{"formula": "vacancy-compensated Ge-doped AlN in the layered hexagonal phase, kept flat, with 12.5% Ge and 4.17% vacancies per cation site", "case": "unstressed, disorder represented by a single Al40Ge6N48 quasirandom cell", "xc": "r²SCAN+rVV10", "effective number of nearest neighbors of Al": 4.6, "d_mean(Al), bond length [Å]": 1.938, "effective number of nearest neighbors of Ge": 4.4, "d_mean(Ge), bond length [Å]": 1.908, "effective number of nearest neighbors of N": 4.4, "d_mean(N), bond length [Å]": 1.935}
{"formula": "low-density a-InGaZnO4 (ρ = 5.24 g/cm³)", "case": "12 O atoms (those within 4 Å of the defect) at an O vacancy (charge 0; the missing O was bonded to 1 Ga and 2 Zn; nearest metals Ga at 1.6 Å, Zn at 1.7 Å, Zn at 2.1 Å, Zn at 2.9 Å and Ga at 3.0 Å)", "xc": "r²SCAN", "remark": "not checked against measurements; a learned potential made the glass; includes a lasting rearrangement of the glass", "mean O 1s binding energy shift in the initial-state approximation, relative to the same atoms without the defect [eV]": 0.04}
{"formula": "C2H2 adsorbed on Mo/Si-terminated tetragonal MoSi2(110)", "xc": "rev-vdW-DF2", "change in zero-point vibrational energy (ZPVE) upon adsorption [eV]": 0.11, "net charge of the adsorbed species by Bader analysis [e]": -1.67, "ΔWF on adsorption, 1.25 nm² per adsorbate [eV]": -0.12, "highest adsorbate normal-mode frequency (harmonic approximation) [cm-1]": 3029}
{"formula": "a-InGaZnO (In:Ga:Zn = 10:1:1)", "case": "Ga atom (bonded to 5 O; 2.81 Å from the defect) at interstitial H (charge -1; as a hydroxyl; nearest metals In at 2.6 Å, Ga at 2.6 Å, Ga at 2.8 Å, In at 2.8 Å and In at 3.1 Å)", "xc": "HSE06 on r²SCAN geometries", "remark": "such values missed their lab check; a learned potential made the glass; it may ionize in a larger cell; metals trap two of the electrons, and in HSE06 such forms are almost never as stable as charge +1; includes a lasting rearrangement of the glass", "⁷¹Ga quadrupolar coupling constant C_Q [MHz]": 15.3}